DFT results

diamond cubic Si, point defect Gd_Si, in the growth that favours it most; r2SCAN with HSE06 band edges; defect formation energy of the +1 charge state for EF at the valence band edge: 3.91 eV
BaCoRhAs₂ (space group I-4m2); DFT-r2SCAN; AFM ordering temperature (TN): 359 K; Curie–Weiss temperature: 48 K
amorphous Sb40Ge9Te51; r2SCAN with HSE06's shift (remark: a learned potential made the glass; this method failed a lab check: Tauc gap, between like materials); calculated Tauc bandgap Eg: 0.584 eV
P-3m1 CaZn2As2(0001) on P63mc InN(0001)A; r2SCAN+rVV10; interface dipole potential: 0.58 eV
Pt₆ZnGa₈ (space group R-3); DFT-r2SCAN; electric field gradient Vzz at Pt: -3.80 ×10²¹ V/m²; asymmetry parameter of the electric field gradient at Pt: 0.65
BaSrNiIr (space group R3m); r2SCAN+rVV10; heat of formation: -0.2 eV atom⁻¹
Mn2VGe (space group Fm-3m); DFT-r2SCAN; magnon stiffness constant D: 854 meV Å²; exchange stiffness constant Aex: 30 pJ/m
CsKAgSb (space group P2₁/m); r2SCAN+rVV10 shifted to the HSE06 gap; linear absorption coefficient (direct transitions, 589 nm): 4.8 per μm
Ba₂LaTaO₆ (space group C2/m), point defect Cr_Ta, in the growth that favours it most; r2SCAN with HSE06 band edges; defect formation energy of the +1 charge state for EF at the valence band edge: 0.15 eV; defect formation energy of the 0 charge state for EF at the valence band edge: 1.65 eV
RbEuTiO₄ (space group P4/nmm); DFT-r2SCAN; atomization energy per atom: 5.69 eV atom⁻¹; mass per unit volume: 5.78 g/cm^3
La₃Au₂In₄ (space group C2/m); DFT-r2SCAN; electric field gradient Vzz at Au: 37.7 ×10²¹ V/m²; asymmetry parameter of the electric field gradient at Au: 0.17; magnitude of e²qQ/h at the Au site: 499 MHz; highest NQR transition frequency for Au: 251 MHz
ZrCoIrAl (space group F-43m); r2SCAN + spin-orbit coupling; orbital moment per Co atom (M ∥ c): 0.033 Bohr magnetons; orbital moment per Ir atom (M ∥ c): 0.022 Bohr magnetons; Co orbital moment for magnetization along the a axis: 0.035 Bohr magnetons; Ir orbital moment for magnetization along the a axis: 0.010 Bohr magnetons